Within r2SCAN, ScZrTaO₆ [P3̄1c, trigonal] is found to have a computed smallest direct gap of 4.167 eV.
Within PBEsol+SOC, Ni₇Sn [P6̄m2, hexagonal] is found to have a magnetic moment of 0.3 μB per atom.
CrTa₄NbB₆ [P2/m, monoclinic] was studied in MACE-MPA-0 (machine-learned potential), where its isotropic shear modulus μ (Hill approximation) equals 180.4 GPa, its polycrystalline Young's modulus (Hill) equals 449.7 GPa, its Voigt-Reuss-Hill Poisson ratio ν_VRH equals 0.247, its isotropic aggregate VP equals 6.950 km s⁻¹, its S-wave velocity of the polycrystalline material equals 4.030 km s⁻¹ and its ΘD (elastic) equals 587.7 K.
Within SCAN, Hf₃V [Cmcm, orthorhombic] is found to have a N(E) within ~0.2 eV of EF of 1.179 states/eV per atom.
Ca₆In₂O [Fm3̄m, cubic] (+2% (110) biaxial strain) was studied in PBEsol, where its N(E) within ~0.2 eV of EF equals 1.051 states/eV per atom, its ΔE vs. the undeformed cell equals 4.668 meV atom⁻¹ and its direction-averaged in-plane stress σip (positive for tension) equals 1.502 GPa.
Within PBEsol, CuSbF₆ [Fm3̄m, cubic] is found to have a mean atomic volume of 16 Å³ per atom.
Sc₂BiS [R3̄m, rhombohedral] was studied in optB88-vdW, where its formation enthalpy equals -1.4 eV/atom.
CsNaCd₂Sb₂ [P3̄m1, trigonal] (-1.5% axial strain in the [11̄00] direction) was studied in PBEsol, where its N(E) within ~0.2 eV of EF equals 0.061 states/eV per atom, its ΔE vs. the undeformed cell equals 1.176 meV atom⁻¹ and its longitudinal stress in uniaxial tension (+) or compression (−) equals -0.764 GPa.